Computed values

8-formula-unit SrTiO3 perovskite supercell with 1 Zn substituted for Ti and 2 La for Sr, lowest-energy configuration found, zero stress, space group P1, pseudocubic axes a ≤ b ≤ c, single-domain response at 0 K and constant strain by DFT (LDA) (remark: the same calculation in r2SCAN+rVV10 missed its lab check; the cell is polar, so this may be a frozen ferroelectric's response; omits the quantum motion that keeps real SrTiO3 non-polar) => dielectric constant along b between fields of ±1 MV/cm 151, induced polarization along b at 1 MV/cm (stiffer sense) 9.80 μC/cm², volumetric capacitive energy density at 1 MV cm⁻¹ along b, for the field sign giving the smaller induced polarization 4.22 J/cm³, ΔPb from 0 to 1 MV/cm (E ∥ b, softer sense) 16.76 μC/cm², energy storage density at 1 MV/cm along b, in the softer direction 7.59 J/cm³
Nb4NiSi in P4/mcc, tetragonal, cell and coordinates from the r²SCAN meta-GGA by HSE06 + Boltzmann transport with a constant mean free path (remark: the same calculation in r2SCAN missed its lab check; so anisotropic that a polycrystal's value can lie far from the mean) => low-field ordinary Hall constant at 295 K for a field applied along the a direction (positive if hole-like) 3.89 ×10⁻¹⁰ m³/C, low-field ordinary Hall coefficient RH at 295 K for B ∥ c 4.20 ×10⁻¹⁰ m³/C, ordinary RH at 295 K (low-field limit, directional average, negative if electron-like) 3.99 ×10⁻¹⁰ m³/C
gas-phase ion-pair formation e⁻ + TiCp2Cl → TiCpCl⁺ + Cp⁻ + e⁻ by r²SCAN-D4//ωB97X-D3(BJ) (remark: not checked against measurements) => thermochemical threshold Eth(0 K) 8.65 eV
4H-SiC in P63mc, interstitial B, 4H polytype, charge +3, C3v symmetry by HSE06 at r²SCAN's lattice => mean separation of the defect's boron atom from 4 neighbouring carbon atoms 1.741 Å
the aqueous cleavage of the Zn-O bond of Zn(OH)(H2O)2-OGa(OH)2(H2O) (a cluster model of an oxide of In, Ga, Zn or Sn, such as IGZO or ITO) by H2O2 (keeping its O-O bond), 3 further explicit waters, etchant at 1 mol/L, a path on which the metal first binds the new group by ωB97M-V/SMD//B3LYP-D4 (remark: this method missed its lab check; includes the metal's uptake of water; the metal may hold too few waters; forms with a further bridge, which can be much lower, were left out) => electronic energy of the reactant complex relative to the isolated reactants -73.8 kJ/mol, Eel(TS1) − Eel(separated reactants) for Zn–O bond formation with 2 H transfers -36.9 kJ/mol, reaction intermediate electronic energy (bond not yet cleaved, incoming non-water group coordinated to the metal, zero at infinitely separated reactants) -75.5 kJ/mol, second-step (Zn–O bond scission) transition-state electronic energy relative to the reactants at infinite separation -50.7 kJ/mol, relative electronic energy of the product complex (separated reactants set to zero) -53.1 kJ/mol
prereaction complex for the ligand exchange MoO2F2(g) + AlH(CH3)2(g) → MoH(O)2F(g) + Al(CH3)2F(g), multiplicity: singlet by PBE0-D3(BJ)//ωB97X-D3(BJ) (remark: not checked against measurements) => enthalpy minus the summed enthalpies of the isolated reactants, all at 298 K -137.0 kJ/mol
amorphous In-Ga oxide (In:Ga = 1:1), Ga atom (bonded to 5 O; 3.75 Å from the defect) at an O vacancy holding one H (charge +1; as H on metal; the missing O was bonded to 2 In and 2 Ga; nearest metals In at 2.2 Å, Ga at 2.4 Å, Ga at 2.4 Å, In at 2.8 Å and Ga at 3.4 Å) by DFT-r2SCAN (remark: not checked against measurements; a learned potential made the glass; without the cell's charged background, about 0.2 eV higher per unit of positive charge; with the core hole its sign may differ) => initial-state Ga 1s core-level binding energy shift relative to the Ga average in the defect-free film -0.08 eV, initial-state chemical shift of the Ga 1s XPS binding energy from the same atom's defect-free value 0.02 eV
gas-phase reaction CH3C(O)OH + Si(NH2)4 → NH3 + Si(NH2)3(OC(O)(CH3)), second reactant: a molecular model of an amino group; surface modeled: silicon nitride by transition-state theory with Eckart tunneling on ωB97M-V//ωB97X-D3(BJ) (remark: not checked against measurements; overstated, as the saddle lies below the reactants) => base-10 logarithm of the limiting high-pressure rate constant k∞ in cm³ molecule⁻¹ s⁻¹ at 100 °C -12.9, base-10 logarithm of the limiting high-pressure rate constant k∞ in cm³ molecule⁻¹ s⁻¹ at 200 °C -13.3, base-10 logarithm of the limiting high-pressure rate constant k∞ in cm³ molecule⁻¹ s⁻¹ at 300 °C -13.6, base-10 logarithm of the limiting high-pressure rate constant k∞ in cm³ molecule⁻¹ s⁻¹ at 400 °C -13.8
oxygen atom at a regular site near the amorphous Al2O3/amorphous In3GaZn2O8 interface, 2.1 Å into the amorphous Al2O3 from interface 2, total charge +1, reaction: O-H → H on another O, sought towards the channel's middle by HSE06 + transition-state theory with a kT/h prefactor (remark: one path at one site in one model; an end point may not be fully relaxed; not checked against measurements) => decadic logarithm of the forward rate constant in 1/s, corrected for zero-point energy, at 125 °C 4.0, decadic logarithm of the forward rate constant in 1/s, corrected for zero-point energy, at 400 °C 7.9
the gas-phase reaction LaFCl2 → LaCl2 + F by a collision-limit estimate on ωB97M(2)//PBE0-D3(BJ) (remark: not checked against measurements) => log10 of an upper bound on the high-pressure rate constant in s⁻¹ at 200 °C -56.3, log10 of an upper bound on the high-pressure rate constant in s⁻¹ at 300 °C -43.6, log10 of an upper bound on the high-pressure rate constant in s⁻¹ at 400 °C -34.7
[Zn(NH3)6]2+ cation in aqueous media, six-coordinate octahedral, total spin 0 by B3LYP-D4/C-PCM with 12 explicit outer waters => mean Zn–N(ammine) distance 2.218 Å, no. of H-bonds donated to outer H₂O 5, number of solute–outer water hydrogen bonds with the solute as acceptor 0.00
Al5Mo in R-3c, rhombohedral, chemical (antisite) disorder, degree of long-range order η = -0.01, 1 for perfect order, 0 for a random alloy by r²SCAN on PBEsol geometries (remark: a cell changed shape, which a film might not allow) => electronic density of states at the Fermi energy, N(EF) 0.45 states/(eV atom), total energy per atom referenced to the perfect lattice 0.173 eV atom⁻¹
amorphous Al2O3 (7.2 F nm⁻²), reaction Al* + 3 F* + 2 H(Me2amd)(g) → Al vacancy + AlF(Me2amd)2(g) + 2 HF(g) (Me2amd = N,N'-dimethylacetamidinate) at a top Al atom (originally bonded to 2 O and 2 F), periodic surface cell, 1.11 nm² in area by HSE06-D3(BJ)//r²SCAN+rVV10 (remark: r2SCAN+rVV10 missed its lab check on which materials etch; one patch of a glass that a learned potential made; the surface is metastable, as it has a lower form) => overall reaction energy per removed atom 3.28 eV
gas-phase ion-pair formation e⁻ + SnMe3I → SnMe3⁺ + I⁻ + e⁻ by ωB97M-V//ωB97X-D3(BJ) (remark: not checked against measurements) => thermochemical threshold Eth(0 K) 6.37 eV
gas-phase dissociative ionization e⁻ + Si(iBu)Cl2 → SiCl2⁺ + iBu + 2 e⁻ by CCSD(T)//ωB97X-D3(BJ) (remark: not checked against measurements) => thermochemical threshold Eth(0 K) 11.56 eV
monoclinic (P21/c) Hf0.5Zr0.5O2 with Y on 6.25% of the cation sites and compensating vacancies on 1.56% of the O sites, clamped to the polar phase's (001) plane at +1% biaxial strain, in its own lowest orientation, one quasi-random Hf15Zr15Y2O63 cell by r²SCAN+rVV10 => ECN(Y) 6.8, average bond distance of Y to its bonded neighbors 2.273 Å, ECN(Hf) 6.6, average bond distance of Hf to its bonded neighbors 2.130 Å, ECN(Zr) 6.6, average bond distance of Zr to its bonded neighbors 2.144 Å